crystal & system & theory & remark & reaction energy [eV] \\
\hline
Si dangling bond back-bonded to one Ge, one O and one Si near the interface of HfO$_2$/SiO$_2$ on Si$_{0.75}$Ge$_{0.25}$(001) pseudomorphically strained to Si & 0.6 Å into the Si0.75Ge0.25 from interface 1, the upper (001) face of Si0.75Ge0.25 against SiO2, total charge -1, reaction: Si-H + H in a bond of the channel → bare Si + H2 & r2SCAN & one path at one site in one model; the bonds that change differ from those named; an end point may not be fully relaxed; the path dips below its end; the same calculation in HSE06 missed its lab check & -0.99 \\
normal As-As bond close to the interface between Al$_2$O$_3$ and the As-terminated In$_{0.5}$Ga$_{0.5}$As(001) surface & 1.2 Å into the In0.5Ga0.5As from interface 2, the lower As-terminated (001) face of In0.5Ga0.5As against Al2O3, total charge 0, reaction: As-As + H2O → As-OH + H-As & r²SCAN+rVV10 & one path at one site in one model; an end point may not be fully relaxed; the path dips below its start; not checked against measurements & 0.58 \\
an O vacancy near the interface of monoclinic ZrO2(001) on amorphous SiO2 & 0.2 Å into the monoclinic ZrO2 from interface 1, total charge +1, reaction: H in the O vacancy → the vacancy + H on a nearby anion & HISS & one path at one site in one model; not checked against measurements & 1.95 \\
O vacancy near the amorphous-Al$_2$O$_3$/bixbyite-In$_2$O$_3$(001) interface & 1.1 Å into the amorphous Al2O3 from interface 2, total charge 0, reaction: the O vacancy + H2 → 2 H on its cations & HSE06 & one path at one site in one model; an end point may not be fully relaxed; may include a change elsewhere in the stack; not checked against measurements & -1.30 \\
N dangling bond (backed by two Si) near the interface of Si$_3$N$_4$ on the polar faces of Al$_{0.25}$Ga$_{0.75}$N & 3.3 Å into the amorphous Si3N4 from interface 2, the N face, (000-1), of Al0.25Ga0.75N against Si3N4, total charge 0, reaction: N• + H2 → N-H + H & HSE06 & one path at one site in one model; the released atom ends up bonded, not free; an end point may not be fully relaxed; the path dips below its end; the reactants have a lower arrangement; not checked against measurements & -1.52 \\
Si dangling bond back-bonded to two Si and one O near the Al$_2$O$_3$/Si(001) interface & 0.6 Å into the Si from interface 1, the upper (001) face of Si against Al2O3, total charge +1, reaction: Si-H + H in a bond of the channel → bare Si + H2 & HSE06 & one path at one site in one model; an end point may not be fully relaxed; the path dips below its end; this method missed its lab check & 0.24 \\
ordinary Hf–O bond in the vicinity of the interface of amorphous HfO$_2$ on amorphous In$_2$O$_3$ & 2.0 Å into the amorphous HfO2 from interface 1, total charge 0, reaction: among the atoms of Hf-O + HF, a step that breaks O-H and forms O-H & HISS & one path at one site in one model; an end point may not be fully relaxed; not checked against measurements & 0.51 \\
a Si dangling bond (backed by two O and one Si) near the interface of SiO2 on Si0.75Ge0.25(110) strained to Si & 1.4 Å into the amorphous SiO2 from interface 1, total charge 0, reaction: Si-H → bare Si + H in a nearby bond & HSE06 & one path at one site in one model; the bonds that change differ from those named; this method missed its lab check & 2.44 \\
Si DB with three C nearest neighbours near the interface of SiO$_2$/4H-SiC, polar faces & 0.8 Å into the 4H-SiC from interface 1, the Si face, (0001), of 4H-SiC against SiO2, total charge 0, reaction: Si• + NH3 → Si-NH2 + H & r2SCAN & one path at one site in one model; an end point may not be fully relaxed; the path dips below its start; not checked against measurements & 1.81 \\
Ga dangling bond back-bonded to three N atoms near the interface of SiO$_2$ on the polar faces of Al$_{0.25}$Ga$_{0.75}$N & 0.6 Å into the Al0.25Ga0.75N from interface 1, the metal face, (0001), of Al0.25Ga0.75N against SiO2, total charge 0, reaction: among the atoms of Ga• + HF, a step that breaks O-H and forms O-H & LC-ωPBE & one path at one site in one model; the reactants have a lower arrangement; not checked against measurements & 0.41 \\
a regular Si-Si bond near the interface of Si4O5N2 on Si(001) & 0.1 Å into the amorphous Si4O5N2 from interface 2, total charge 0, reaction: among the atoms of Si-Si + H2O, a step that breaks Si-Si and O-H and forms Si-H, Si-O and Si-H & r²SCAN+rVV10 & one path at one site in one model; not checked against measurements & 1.38 \\
a regular Zn-O bond near the interface of amorphous Al2O3 on amorphous InGaZn4O7 & 0.1 Å into the amorphous InGaZn4O7 from interface 2, total charge 0, reaction: Zn-O + H2O → Zn-OH + H-O & HISS & one path at one site in one model; the bonds that change differ from those named; an end point may not be fully relaxed; the path dips below its end; not checked against measurements & 0.38 \\
Ga DB (As_2O back-bonded) near Al$_2$O$_3$/GaAs(001) with Ga termination & 0.8 Å into the GaAs from interface 1, the upper cation-terminated (001) face of GaAs against Al2O3, total charge 0, reaction: Ga• + H2O → Ga-OH + H & HISS & one path at one site in one model; the released atom ends up bonded, not free; an end point may not be fully relaxed; the products have a lower arrangement; not checked against measurements & 0.53 \\
V_O defect in the interface region of SiO$_2$ on Si(001) & 0.0 Å into the Si from interface 1, total charge 0, reaction: Si-Si + H2 → Si-H + H-Si & HISS & one path at one site in one model; the reactants have a lower arrangement; the products have a lower arrangement; not checked against measurements & -0.27 \\
near-interfacial V_O in an amorphous Al$_2$O$_3$/InGa$_3$Zn$_2$O$_8$ bilayer, both layers amorphous & 1.9 Å into the amorphous Al2O3 from interface 2, total charge +1, reaction: H in the O vacancy → the vacancy + H on a nearby anion & HISS & one path at one site in one model; not checked against measurements & 1.99 \\
V_N defect in the interface region of Si$_2$N$_2$O on Si(001) & 1.4 Å into the amorphous Si2N2O from interface 1, total charge +1, reaction: among the atoms of the N vacancy + H2, a step that breaks N-Si, Si-Si and H-H and forms Si-H and Si-H & HISS & one path at one site in one model; not checked against measurements & -0.22 \\
•N≡Ga3 center near the SiO$_2$ interface with polar GaN surfaces & 0.9 Å into the GaN from interface 2, the N face, (000-1), of GaN against SiO2, total charge 0, reaction: N• + H2 → N-H + H & r²SCAN+rVV10 & one path at one site in one model; not checked against measurements & -0.38 \\
•N≡Ga3 center near the Si$_3$N$_4$ interface with polar GaN surfaces & 0.9 Å into the GaN from interface 2, the N face, (000-1), of GaN against Si3N4, total charge 0, reaction: N• + H2 → N-H + H & HISS & one path at one site in one model; the released atom ends up bonded, not free; an end point may not be fully relaxed; the path dips below its end; not checked against measurements & -0.59 \\
V_O near the m-HfO$_2$(001)/a-SiO$_2$ interface & 2.5 Å into the monoclinic HfO2 from interface 1, total charge 0, reaction: among the atoms of the O vacancy + H2, a step that breaks Hf-H and forms Hf-H and Hf-H & RPBE & one path at one site in one model; the start was held apart, and is no minimum; the path dips below its end; the products have a lower arrangement; not checked against measurements & -0.82 \\
three-coordinated Si defect (2 × Si, 1 × O neighbors) near the interface of Si(001) with a SiO$_2$/HfO$_2$ stack, SiO$_2$ next to the Si & 0.6 Å into the Si from interface 1, the upper (001) face of Si against SiO2, total charge 0, reaction: Si• + H2S → Si-SH + H & LC-ωPBE & one path at one site in one model; the released atom ends up bonded, not free; not checked against measurements & -1.11 \\
ordinary Ga–O bond in the vicinity of the interface of amorphous HfO$_2$ on amorphous InGa$_3$Zn$_2$O$_8$ & 2.2 Å into the amorphous InGa3Zn2O8 from interface 1, total charge 0, reaction: Ga-O + NH3 → Ga-NH2 + H-O & r²SCAN+rVV10 & one path at one site in one model; the products have a lower arrangement; not checked against measurements & 1.00 \\
an N dangling bond (backed by three Ga) near the interface of Al2O3 on Al0.25Ga0.75N(0001) & 1.0 Å into the Al0.25Ga0.75N from interface 2, the N face, (000-1), of Al0.25Ga0.75N against Al2O3, total charge 0, reaction: N• + H2 → N-H + H & HISS & one path at one site in one model; not checked against measurements & -0.50 \\
a regular In-O bond near the interface of amorphous SiO2 on amorphous InGaZnO4 (model 2) & 0.4 Å into the amorphous SiO2 from interface 1, total charge 0, reaction: among the atoms of In-O + H2, a step that breaks H-H and forms In-H and O-H & r2SCAN & one path at one site in one model; not checked against measurements & 1.35 \\
ordinary Si–O bond in the vicinity of the interface of amorphous La$_2$O$_3$ on amorphous SiO$_2$ & 2.7 Å into the amorphous SiO2 from interface 1, total charge 0, reaction: Si-O + H2O → Si-OH + H-O & HSE06 & one path at one site in one model; not checked against measurements & -1.71 \\
ordinary Hf–O bond in the vicinity of the interface of amorphous HfO$_2$ on amorphous InGaZnO$_4$ & 1.5 Å into the amorphous HfO2 from interface 2, total charge 0, reaction: Hf-O + H2 → Hf-H + H-O & r²SCAN+rVV10 & one path at one site in one model; not checked against measurements & 0.40 \\
a regular Zn-O bond near the interface of amorphous HfO2 on amorphous InGaZn4O7 & 1.9 Å into the amorphous InGaZn4O7 from interface 2, total charge 0, reaction: among the atoms of Zn-O + HF, a step that breaks Zn-O, Zn-F, O-Hf, Hf-O and O-H and forms Zn-F, O-Hf, O-H and Hf-O & RPBE & one path at one site in one model; may include a change elsewhere in the stack; an end point may not be fully relaxed; not checked against measurements & 0.38 \\
near-interfacial V_O in an amorphous Al$_2$O$_3$/SiO$_2$ bilayer, both layers amorphous & 1.2 Å into the amorphous Al2O3 from interface 1, total charge +2, reaction: H in the O vacancy + H on a nearby anion → the vacancy + H2 & r2SCAN & one path at one site in one model; an end point may not be fully relaxed; the reactants have a lower arrangement; not checked against measurements & 0.00 \\